Calculated properties

orthorhombic Pb₄SSe₄Sr (space group Immm)
functional: r2SCAN
ΔE_f: -1.02 eV per atom

V2GaC (space group P63/mmc)
functional: BEEF-vdW
V/N: 12.0 Å³/atom

tetragonal CoMn₄Nb₅ (space group P4/mmm)
functional: PET-OMat-S (machine-learned potential)
V/N: 14.5 Å³/atom

hexagonal Au₃CaNi₂ (space group P6/mmm)
functional: PBEsol+DMFT
maximum long-time d-shell magnetic moment in the paramagnetic phase: 0.332 μ_B
max. d-shell μ_inst: 0.977 μ_B
mass enhancement m*/m: 2.118

MnCr2GeS6 (space group R3), R3 order with 100% unlike pairs
functional: r2SCAN
total magnetic moment per atom: 1.10 μ_B/atom

orthorhombic BIr (space group Cmcm)
functional: WC
electronic density of states near the Fermi level (within about 0.2 eV): 0.127 states/eV per atom

monoclinic Cl₆CsTa (space group C2/m)
functional: PBEsol
remark: doubtful
hole effective mass (harmonic mean over directions): 3.960 m₀

tetragonal Nb₃Pt₂ (space group I4/mmm)
functional: PBEsol
remark: without LO-TO splitting
highest-frequency Γ mode without LO–TO splitting: 219 1/cm

trigonal SSnZn (space group P3m1)
functional: PBEsol
computed band gap: 0.00 eV

monoclinic Pd₂PtZn₆ (space group C2/m), ε_biax = -0.75% in the (001) plane
functional: LDA
electronic density of states near the Fermi level (within about 0.2 eV): 0.260 states/eV per atom

Zr4Ni4LiAg (space group P4/mnc)
functional: SOGGA
V/N: 16.0 Å³/atom

Cr7Ge (space group Pm-3), -1% biaxial strain in the (111) plane
functional: r2SCAN
cell parameter a: 4.521 Å
mass density: 7.848 g/cc
maximum distance from Cr to its first-shell neighbors: 2.799 Å
lattice strain Δd/d_0 of the (111) planes: 1.082 %